Simulation summary

formula; system; method; remark; core-level Zr 3d binding-energy shift (relative to the perfect crystal) [eV]
baddeleyite (zirconium(IV) oxide); Ga_{Zr}–Cl_{O} pair, charge -2, on the O site with 3 Zr at 2.05 to 2.16 Å, atom: Zr with 6 O at 2.10 to 2.30 Å, 1 Ga at 2.87 Å and 1 Cl at 2.88 Å, 2.1 Å from the defect; PBEsol ΔSCF on r²SCAN geometries; such values missed their lab check, which had only other elements; -0.58